Calculated properties

Task: estimate the HSE06 result for ScSn2Ge (space group Cmcm, No. 63) (remark: doubtful: it includes the strain energy of another functional's geometry).
Answer: ScGe3–ScSn3 mixing energy (P63/mmc endmembers as reference) -36.71 meV atom⁻¹

Q: What does PET-MAD-S 1.6 (machine-learned potential) give for ScSnGe2 (space group Cmcm, No. 63) (remark: doubtful: the cell and its end members may not have kept one structure)?
A: The ScGe3–ScSn3 mixing energy (P63/mmc endmembers as reference) is 11.50 meV atom⁻¹.